- YCoGe₂ (No. 63), (100) single crystal, transport along [001], fully diffuse surface scattering (p = 0): r2SCAN + a Boltzmann size-effect model (remark: not checked against measurements; its bulk resistivity comes from a calculation that missed its lab check) resistivity at 295 K for a film thickness of 5 nm 21.9 μΩ cm, resistivity at 295 K for a film thickness of 10 nm 18.2 μΩ cm, resistivity at 295 K for a film thickness of 20 nm 16.1 μΩ cm
- Pd₃Be (No. 63), (101) single crystal, transport along [101̄], fully diffuse surface scattering (p = 0): r2SCAN + a Boltzmann size-effect model (remark: not checked against measurements; its bulk resistivity comes from a calculation that missed its lab check) resistivity at 295 K for a film thickness of 5 nm 20.4 μΩ cm, resistivity at 295 K for a film thickness of 10 nm 14.3 μΩ cm, resistivity at 295 K for a film thickness of 20 nm 10.9 μΩ cm
- LiIr₃ (No. 44), orientation-averaged, single crystal, diffuse surface scattering (p = 0): RPBE + a Boltzmann size-effect model (remark: not checked against measurements; its bulk resistivity comes from a calculation that missed its lab check) resistivity at 295 K for a film thickness of 5 nm 28.0 μΩ cm, resistivity at 295 K for a film thickness of 10 nm 23.3 μΩ cm, resistivity at 295 K for a film thickness of 20 nm 20.9 μΩ cm, resistivity at 295 K for a film thickness of 50 nm 19.6 μΩ cm
- LuCu2 (Imma), averaged over orientations, single crystal with fully diffuse surfaces: r2SCAN + a Boltzmann size-effect model (remark: not checked against measurements; its bulk resistivity comes from a calculation that missed its lab check) resistivity at 295 K for a film thickness of 5 nm 33.9 μΩ cm, resistivity at 295 K for a film thickness of 10 nm 27.0 μΩ cm, resistivity at 295 K for a film thickness of 20 nm 23.4 μΩ cm, resistivity at 295 K for a film thickness of 50 nm 21.4 μΩ cm